* PbPtPdYb (#123), 3/3 superlattice: TASK average DOS within approximately ±0.4 eV of the Fermi level 0.413 states/eV per atom
* GaAlIr₂Fe₂Hf₂ (#115), 1/1 superlattice: r2SCAN meta-GGA cell volume per atom 14 Å^3/atom
* Rb2ZrI3Br3 (R3m), 1 + 1 superlattice: DFT (PBEsol) cell volume per atom 38 Å^3/atom
* CdBr2, sheet, two layers, turned 180°, Br over Br: rev-vdW-DF2 bilayer binding energy 0.120 J/m^2
* NiCoCr₄B₄ (#47), 1/1 superlattice: r2SCAN meta-GGA volumetric mass density 7.087 g/cc, average distance from each atom to its closest neighbor 1.966 Å, unit-cell parameter a 3.016 Å, unit-cell parameter b 4.350 Å, unit-cell parameter c 6.587 Å, average distance d_avg from Co to the 4 nearest atoms 1.991 Å
* In₂BPBi₂ (#119): vdW-DF-cx average DOS within approximately ±0.4 eV of the Fermi level 0.234 states/eV per atom
* PbZrCa₂O₆ (#12): DFT (PBEsol) electron effective mass 0.40 mₑ
* MoWIrPt5 (Cm), 2 + 2 superlattice: r2SCAN meta-GGA enthalpy of formation -0.2 eV per atom
* SbGaSe₂Te (#160): rev-vdW-DF2 enthalpy of formation -0.3 eV per atom
* powellite (calcium molybdate): DFT (PBEsol) electron effective mass 2.58 mₑ
* LaCaSe₂ (#123): DFT (PBEsol) average DOS within approximately ±0.4 eV of the Fermi level 0.363 states/eV per atom
* AuPtAg₄ (#164), 1/1 superlattice: r2SCAN meta-GGA cell volume per atom 17 Å^3/atom
* Ti₃Hf₃Te₄Se₂ (#155), 1/1 superlattice: r2SCAN meta-GGA enthalpy of formation -0.9 eV per atom
* ordered Ta₂In₀.₅Ga₀.₅ (#12): DFT (PBEsol) cell volume per atom 18 Å^3/atom
* GaNiPt₂ (#139): DFT-LDA average DOS within approximately ±0.4 eV of the Fermi level 1.067 states/eV per atom, DOS spin polarization near EF -9.54 %, largest atomic spin magnetic moment 0.150 μB
* SnZrS₄ (#12): DFT-LDA enthalpy of formation -1.0 eV per atom